Calculated properties

Formula  Symmetry  System  Functional  Ionization energy [eV]
Sr<sub>3</sub>Al<sub>2</sub>O<sub>6</sub> (tristrontium aluminate)  I4/mmm  (101)-oriented surface, 11.0 Å film  GGA-PBEsol  4.50
BiInS3  Pnma  (001) surface, 6.5 Å film  SG4  5.80